DFT results

tetragonal PdBaSiGe2(100) surface (space group I4mm, no. 107), 9.0 Å thick layer | r²SCAN+SOC (remark: doubtful: it includes the strain energy of another functional's geometry) | surface formation energy: 0.76 J m-2
θ-tantalum nitride(11-20) surface (space group P-6m2, no. 187), 5.9 Å thick layer | PBEsol | surface formation energy: 3.38 J m-2
tetragonal intermetallic Pt3Ag2(001) surface (space group I4/mmm, no. 139), 10.1 Å thick layer | LDA (remark: doubtful: it includes the strain energy of another functional's geometry) | surface formation energy: 1.37 J m-2
cubic intermetallic Ti3In(110) surface (space group Fm-3m, no. 225), 4.6 Å thick layer | PET-OMat-S (machine-learned potential) (remark: doubtful: the cells may differ in a second way, such as a distortion that only some of them made, so their differences needn't come from the stated change) | surface formation energy: 1.32 J m-2
monoclinic Ba2GeNAs(010) surface (space group P21/m, no. 11), 4.2 Å thick layer | LDA (remark: doubtful: it includes the strain energy of another functional's geometry) | surface formation energy: 0.59 J m-2
cubic intermetallic MgFeIr2(110) surface (space group Fm-3m, no. 225), 8.5 Å thick layer | HSE06 (remark: doubtful: it includes the strain energy of another functional's geometry) | surface formation energy: 2.37 J m-2
hexagonal intermetallic Fe3In(0001) surface (space group P63/mmc, no. 194), 8.4 Å thick layer | MACE-MPA-0 (machine-learned potential) | surface formation energy: 1.40 J m-2
tetragonal ZnAg2SiO4(100) surface (space group I-4, no. 82), 7.4 Å thick layer | PBEsol | surface formation energy: 0.87 J m-2
TaCo2In (space group Fm-3m), (110) surface, 6.4 Å film | SevenNet-0 (machine-learned potential) | surface formation energy: 1.48 J m-2
tetragonal La4Ba2Sb3O2(101) surface (space group I4/mmm, no. 139), 4.8 Å thick layer | PBEsol | surface formation energy: 0.72 J m-2
Ti4InGeC2 (space group P-6m2), (11-20) surface, 7.7 Å film | r2SCAN | surface formation energy: 2.34 J m-2
orthorhombic lanthanum monogermanide (LaGe) (space group Cmcm, no. 63), (100)-oriented surface, 6.8 Å thick layer | HSE06 (remark: doubtful: it includes the strain energy of another functional's geometry) | surface formation energy: 1.31 J m-2
tetragonal barium scandium arsenide BaSc2As2(101) surface (space group I4/mmm, no. 139), 8.3 Å thick layer | SCAN+rVV10 (remark: doubtful: it includes the strain energy of another functional's geometry) | surface formation energy: 0.98 J m-2
trigonal lithium cerium nitride Li2CeN2(10-11) surface (space group P-3m1, no. 164), 8.0 Å thick layer | r2SCAN | surface formation energy: 0.76 J m-2
tetragonal intermetallic Ru2RhAl3(110) surface (space group P4/mmm, no. 123), 6.3 Å thick layer | WC (remark: doubtful: it includes the strain energy of another functional's geometry) | surface formation energy: 2.56 J m-2
tetragonal scandium manganese silicide ScMnSi(100) surface (space group P4/nmm, no. 129), 7.5 Å thick layer | r2SCAN (remark: doubtful: it includes the strain energy of another functional's geometry) | surface formation energy: 1.93 J m-2